DFT results

Formula  Symmetry  System  Method  Remark  Result
SiSSe  I212121  -  M06-2X  -  theoretical smallest direct gap 5.917 eV
Heusler HfPd2Sn  -  biaxially strained by -1.6% in the (001) plane  BEEF-vdW  -  density of states within about 0.2 eV of the Fermi level 0.405 states/eV per atom; mean Fermi velocity 5.055 10⁵ m/s; energy relative to the unstrained cell -0.874 meV/atom; mean in-plane stress, positive in tension 0.341 GPa
Na2CdSiSe4  I-4  -  GGA-PBEsol  -  mean electron effective mass 0.22 electron masses
SiF4  I-43m  -  PBE0-1/3  -  theoretical band gap 12.1 eV
1T-NbSe2  P-3m1  -0.75% uniaxial deformation along [1-100]  rVV10  -  density of states within about 0.2 eV of the Fermi level 0.637 states/eV per atom; mean Fermi velocity 4.357 10⁵ m/s; energy relative to the unstrained cell 0.384 meV/atom; uniaxial stress, positive in tension -0.784 GPa
Ti4WIr3 intermetallic  I4/mmm  -  HSE06 hybrid DFT  doubtful: it includes the strain energy of another functional's geometry  formation energy -0.9 eV per atom
Cd5Se4Te  I4/m  -  r²SCAN+D3(BJ)  doubtful: it includes the strain energy of another functional's geometry  formation energy -0.6 eV per atom
Cu4SnSiS6  Cm  -  SevenNet-0+D3(BJ) (machine-learned potential)  -  lowest optical phonon at the zone centre (negative if imaginary) 50.01 cm⁻¹
copper vanadium oxide (Cu3V2O8)  P-1  -  PBEsol+DMFT  -  largest lasting moment of a d shell in the paramagnet 0.833 μB; largest instantaneous moment of a d shell 0.938 μB
MgZn2SSeTe  P1  -  r²SCANh  -  theoretical band gap 2.4 eV
titanium niobium carbide (Ti3NbC2)  R-3m  -  r2SCAN meta-GGA  -  formation energy -0.7 eV per atom
Cd2Be2SeTe3  P3m1  -  r²SCAN+rVV10  -  formation energy -0.4 eV per atom
CaLiBi intermetallic  I4/mmm  -  GGA-PBEsol  -  density of states within about 0.2 eV of the Fermi level 0.303 states/eV per atom
strontium tin nitride (SrSn2N2)  R-3m  -  rev-vdW-DF2  -  volume 19 Å³ per atom
Zr2CrMn2Fe intermetallic  C2/m  -  r²SCAN+rVV10  doubtful  density of states within about 0.4 eV of the Fermi level 0.752 states/eV per atom; spin polarisation near the Fermi level 12.64 %; largest spin moment on one atom 2.986 μB; energy of mixing from Zr2CrMn3 and Zr2CrFe3 in the R-3m structure -142.5 meV/atom
Pd3AgCu2 intermetallic  P-3m1  -  r2SCAN meta-GGA  -  lattice constant a 2.751 Å; lattice constant c 13.04 Å; density 10.76 g/cm³; mean distance to the nearest neighbour 2.634 Å
Zn2HfTiN4  P2/m  -  r2SCAN meta-GGA  -  theoretical band gap 1.0 eV
niobium nitride (Nb4N5)  I4/m  biaxially strained by -1.6% in the (001) plane  HSEsol  -  theoretical band gap 0.0 eV
Sr3Sc2Li2O5Se2  I4/mmm  -  MACE-MPA-0 (machine-learned potential)  -  shear modulus (Hill average) 45.15 GPa; Young's modulus (Hill average) 112.2 GPa; elastic constant C11 144.4 GPa; elastic constant C12 74.63 GPa; elastic constant C13 38.52 GPa; elastic constant C33 92.37 GPa
cadmium mercury telluride (CdHgTe2)  R3m  -  GGA-PBEsol  doubtful: the gap is so narrow that the bands may be crossed or inverted  theoretical smallest direct gap 0.137 eV
cesium lithium bismuth antimonide (Cs2Li4BiSb)  Pmm2  -  GGA-PBEsol  -  elastic Debye temperature 161.7 K
strontium tin sulfide (SrSnS2)  R-3m  -  PET-OMat-S (machine-learned potential)  -  volume 27 Å³ per atom
platinum nickel germanide (PtNi2Ge3)  P4/mmm  -  DFT-LDA  -  formation energy -0.1 eV per atom
Mg3ZrAu4 intermetallic  Im-3m  -  HSE06 hybrid DFT  -  theoretical band gap 0.0 eV